Within LAK, CaPtSi [P2_1/c] (crystal structure from r2SCAN, cell edges b, a, c in order of increasing length) is found to have a mean Fermi velocity of 5.36 ×10⁵ m/s. Within LAK on r2SCAN geometries, an O atom (bonded to 2 Ga and 2 Zn; 2.71 Å from the defect) at an O vacancy holding one H (charge -1; as H on metal; the missing O was bonded to 1 In and 2 Ga; nearest metals Ga at 1.9 Å, In at 2.0 Å, Ga at 2.7 Å, Zn at 3.1 Å and Zn at 3.3 Å) in amorphous indium gallium zinc oxide with an atomic ratio of In:Ga:Zn = 2:1:1 (remark: such values missed their lab check; a learned potential made the glass; it may ionize in a larger cell; metals trap two of the electrons, and in HSE06 such forms are almost never as stable as charge +1) is found to have a quadrupole coupling C_Q of ¹⁷O of -3.47 MHz. the gas-phase reaction P(tBu)3 → P(tBu)2 + tBu was studied in ωB97M-V//PBE0-D3(BJ), where its bond dissociation enthalpy at 298 K equals 229.6 kJ/mol, its Gibbs energy of reaction at 298 K and 1 bar equals 159 kJ/mol, its Gibbs energy of reaction at 500 K and 1 bar equals 112 kJ/mol and its Gibbs energy of reaction at 700 K and 1 bar equals 66 kJ/mol. Within r2SCAN+rVV10, the band of the symmetric Mo-Cl stretch of Cl bonded to Mo (one mode per cell) at the reacting site before the step O-MoCl4* + H2O → O-MoCl3(OH)* + HCl (earlier: MoCl5 binds at O-H and loses Cl as HCl) on OH-terminated α-cristobalite SiO2(101) with 4.9 single Si-OH groups per nm² (cell covering 1.6 square nanometres) is found to have a mean length of the stretching bonds of 2.252 Å and a Cartesian force constant between the bond's two atoms (along the bond) of 14.2 eV/Å². Within r2SCAN with semicore states, the 36 Zn atoms in non-crystalline In-Zn oxide of metal composition In:Zn = 1:1 (no defects, quench #4) (remark: such values missed their lab check; a learned potential made the glass) is found to have a mean size of the quadrupole coupling C_Q of ⁶⁷Zn (over all) of 22.4 MHz, a mean size of the quadrupole coupling C_Q of ⁶⁷Zn (over the 32 bonded to 4 O) of 22.4 MHz and a mean size of the quadrupole coupling C_Q of ⁶⁷Zn (over the 4 bonded to 5 O) of 21.8 MHz. Within r2SCAN+rVV10, a slab model of the monoclinic Hf0.5Zr0.5O2 (111) surface (P21/c, free-standing, 5 cation layers) (hafnium and zirconium occupying alternate planes, 3 H2O added to each face of the 49 Å² cell) (remark: not checked against measurements; sensitive to the arrangement of H; the k-mesh can miss a band edge) is found to have an ionisation energy (face with the higher vacuum level) of 6.75 eV, an ionisation energy (face with the lower vacuum level) of 6.70 eV, an electron affinity (face with the higher vacuum level) of 2.33 eV, an electron affinity (face with the lower vacuum level) of 2.29 eV and a calculated band gap (counting any surface states) of 4.42 eV. Within r2SCAN + T-matrix and Boltzmann transport, a Li atom occupying a C lattice site in 4H-silicon carbide (4H structure, lithium relaxes away from the quasi-cubic carbon site to resemble an interstitial next to a vacancy, net charge -1, ignoring scattering by free carriers, mean over all directions) (remark: this method missed its lab check on dopants that give free carriers; the defect's scattering is probably a little low; rough, as it's largely extrapolated to long waves) is found to have a lattice thermal conductivity at 300 K (1e21 defects/cm³) of 82.9 W/(m K). Within r2SCAN+rVV10, the reaction Cu(acac)2 → Cu(acac)* + acac* (dissociative adsorption) on bare Ru(0001) (1.01 nm² cell) (remark: this method missed its lab check on barriers; a higher saddle may lie on the way; a lower path may exist; crowded by its periodic images; the saddle covers only a later part of the step; the saddle covers only part of the step) is found to have an activation barrier (from the start of the path) of 0.23 eV, a transition-state energy (relative to the separated reactants) of -3.39 eV, a reverse barrier of 0.20 eV and an overall barrier (largest rise from any state to a later one) of 0.23 eV.